Calculated properties

Crystal & System & Theory & Remark & NQCC C_Q for ¹⁷O [MHz] \\
\hline
non-crystalline InGaZnO4 & O atom (bonded to 2 In and 1 Zn; 3.47 Å from the defect) at interstitial H (charge -1; as H on metal; nearest metals Zn at 1.6 Å, Zn at 1.7 Å, Zn at 3.0 Å, Ga at 3.1 Å and Zn at 3.2 Å) & HSE06 on r2SCAN geometries & such values missed their lab check; a learned potential made the glass; usually not the lowest form at this charge & 3.39 \\